Simulation summary

Task: estimate the HSE06 hybrid DFT result for tetragonal TiVN [P4/nmm, #129].
Answer: lowest optical phonon frequency at Γ (imaginary shown as negative) 201.1 cm⁻¹

Q: What does DFT (PBEsol) give for tetragonal FeCo<sub>2</sub>AlC [P4/mmm, #123] (-1% (100) biaxial strain)?
A: The lowest optical phonon frequency at Γ (imaginary shown as negative) is 186.9 cm⁻¹.

Task: estimate the r2SCAN meta-GGA result for tetragonal LiMgLaPd<sub>2</sub> [I-4m2, #119] (under uniaxial strain of -0.8% in the [100] direction).
Answer: lowest optical phonon frequency at Γ (imaginary shown as negative) 81.38 cm⁻¹

Q: What does r2SCAN meta-GGA give for rhombohedral AuInPd [R-3m, #166]?
A: The lowest optical phonon frequency at Γ (imaginary shown as negative) is 29.38 cm⁻¹.